Compound & Symmetry & Theory & Result \\
\hline
SrHfPd$_2$ intermetallic & P4/mmm, no. 123 & r2SCAN meta-GGA & minimum hafnium–palladium bond distance d$_{min}$ 2.80 Å; minimum strontium–palladium bond distance d$_{min}$ 3.34 Å \\
Pt$_6$AgZn$_{10}$ intermetallic & P$\bar{3}$1m, no. 162 & r2SCAN meta-GGA & minimum platinum–zinc bond distance d$_{min}$ 2.57 Å; first-neighbor distance r(Zn–Zn) 2.60 Å; minimum silver–zinc bond distance d$_{min}$ 2.74 Å \\